Simulation summary

a single Si vacancy in the near-interface region of Si$_2$N$_2$O on (001)-oriented Si (7.8 Å into the Si from interface 1, at a site bonded to 4 Si) was studied in HSE06 hybrid DFT (remark: one site in one model; a nearby site is lower; a lower state of another sort isn't counted; this method missed its lab check), where its defect level (0/-1) above E$_V$ of a-Si$_2$N$_2$O equals 2.24 eV, its separation between the amorphous Si$_2$N$_2$O conduction-band edge and the 0/-1 trap level, E$_C$ − E$_t$ equals 2.77 eV, its (-1/-2) charge transition level above the Si VBM equals 0.99 eV, its (-1/-2) charge transition level below the CBM of Si equals 0.14 eV, its defect level (-1/-2) above E$_V$ of a-Si$_2$N$_2$O equals 2.46 eV and its separation between the amorphous Si$_2$N$_2$O conduction-band edge and the -1/-2 trap level, E$_C$ − E$_t$ equals 2.54 eV.
the reaction CoCp(CO)2* → Co(CO)2* + (Cp)* on Co/Si-terminated CoSi(100) precovered with 14.1 Si per nm² (1.56 nm² cell) was studied in harmonic transition-state theory on r²SCAN+rVV10//rev-vdW-DF2 (remark: the same calculation in rev-vdW-DF2 missed its lab check on clean surfaces' barriers; the surface itself rearranges; the barrier may be too high, as the path starts above the reactants' lowest state; DFT didn't follow the whole path; the slab's lower magnetic state isn't used; may be too fast, as any rise to the separated fragments isn't counted), where its lg(k$_{fwd}$/s⁻¹) at 200 °C equals 7.4, its lg(k$_{fwd}$/s⁻¹) at 300 °C equals 8.5 and its lg(k$_{fwd}$/s⁻¹) at 400 °C equals 9.3.
Within r2SCAN meta-GGA, Fe incorporated on the N sublattice (FeN) in TiTaN$_2$ [I4$_1$/amd, tetragonal] (an ordered alloy) (remark: not checked against measurements) is found to have a heat of solution of iron (references: bulk Fe, N$_2$) of 5.63 eV.
Within BEEF-vdW on rescaled rev-vdW-DF2 geometries, atomic fluorine occupying a subsurface interstice of silicon/titanium-terminated Ti$_5$Si$_3$(0001) (the most weakly bound atom of an adsorbed layer of 10.4 F atoms/nm² (5 per cell), with the others left on the surface, most stable site 2.15 to 4.3 Å deep) (remark: the same calculation in rev-vdW-DF2 missed its lab check on pure metals; reference state: metastable, as a structure with one of the layer's atoms under the surface lies lower) is found to have a ΔE relative to on-surface F of -0.82 eV.
Within r²SCAN+rVV10, a single Mo adatom on Al(111) with Mg in a quarter of its top layer (remark: this method missed its lab check on metal adatoms; functionals disagree on its spin; the added element's arrangement is assumed; one such structure, met by chance) is found to have an adsorption energy vs. the gas-phase atom in the incorporated or restructured geometry of -5.727 eV.
Within RPBE//rev-vdW-DF2, MoO$_2$Br$_2$ on Si-terminated tetragonal MoSi$_2$(112) with 6.5 preadsorbed Br atoms per nm² (1.24 nm² cell) (remark: the same calculation in rev-vdW-DF2 missed its lab check on clean surfaces; the surface itself rearranges; it may split as it lands; the layer has a lower arrangement that the search missed) is found to have an adsorption energy (negative values indicate binding) of 0.84 eV.
Within PBEsol on HSE06 geometries, Co on Ti's site in rutile TiO2 [P42/mnm] (charge -1, spin 2, about D2h symmetry, nucleus: Co with 6 O at 1.97 to 2.01 Å, part of the defect and with the most spin) (remark: transition-metal guests' couplings missed their lab check; the ground state is unsure; the orbital term is left out, and may be large) is found to have a ⁵⁹Co isotropic hyperfine parameter a of -124 MHz and an axial part (A$_∥$ − A$_{iso}$)/2 of the ⁵⁹Co hyperfine coupling of 39.1 MHz.
one Re adatom on a diamond(111) surface whose top C atoms each carry one H was studied in HSE06+D3(BJ)//r²SCAN+rVV10 (remark: the same calculation in r2SCAN+rVV10 missed its lab check on metal adatoms; the adatom is metastable, as it's lower once it enters or rearranges the surface; it has partly or wholly broken a bond of the surface), where its ΔE$_{ads}$ from the free atom (negative = exothermic) equals -0.443 eV.
Within harmonic transition-state theory on RPBE//rev-vdW-DF2, NH$_3$* → NH$_2$* + H* on the Si/Ti-terminated C54-TiSi$_2$(131) surface (lattice parameters a < b < c) is found to have a lg(k$_{fwd}$/s⁻¹) at 200 °C of 2.3, a lg(k$_{fwd}$/s⁻¹) at 300 °C of 4.1, a lg(k$_{fwd}$/s⁻¹) at 400 °C of 5.3, a log10 of the reverse rate constant in s⁻¹ at 300 °C, per site at unit coverages of 7.1 and a common logarithm of the reaction probability per molecule striking the surface from the gas at 300 °C of -2.6.
Ce_Sn-doped Zn$_2$SnO$_4$ (P$_{4122}$) at 12.5% site fraction, 1.5×10²¹ Ce/cm³ (periodic array of neutral dopants, at the undoped r2SCAN lattice, no spin-orbit coupling) was studied in TASK on r²SCAN geometries (remark: not checked against measurements), where its zone-folding-corrected conduction-band group velocity relative to the undoped band's, at the Fermi level that one electron per dopant would give equals 1.02, its spectral weight of the unfolded conduction band at the hypothetical E$_F$ for n = N$_{dopant}$ equals 89 %, its Ce-projected weight of the conduction band at the E$_F$ expected for one electron per dopant equals 1.6 % and its replaced-atom character of the undoped conduction band at the energy corresponding to a filling of one electron per dopant equals 3.1 %.
the gas-phase ligand exchange Co(CH2CHCH2)(CO)3 + AlH(CH3)2 → CoH(CO)3 + Al(CH2CHCH2)(CH3)2 was studied in CCSD(T)//ωB97X-D3(BJ) (remark: not checked against measurements; a large T1 diagnostic), where its ΔH of reaction at 298 K equals 89.1 kJ/mol.
a 6-layer stack of MoS2 in AbA BcB AbA BcB CaC AbA stacking (sites lettered from the bottom, anions in capitals) was studied in HSE06 on r²SCAN+rVV10 geometries (remark: not checked against measurements), where its layer-projected weight of the valence band maximum (VBM) on layer 6 from the bottom equals 12 %, its E$_C$(K) − E$_{vac}$,top equals -4.372 eV, its layer-projected weight of the conduction band minimum (CBM) on layer 1 from the bottom equals 0.00 %, its layer-projected weight of the conduction band minimum (CBM) on layer 2 from the bottom equals 0.00 %, its layer-projected weight of the conduction band minimum (CBM) on layer 3 from the bottom equals 100 % and its layer-projected weight of the conduction band minimum (CBM) on layer 4 from the bottom equals 0.00 %.